r2SCAN+rVV10 run on isolated Zn(ads) at step B (triangular microfacet) of Al(111) finished: energy at the step's foot relative to the terrace = -0.710 eV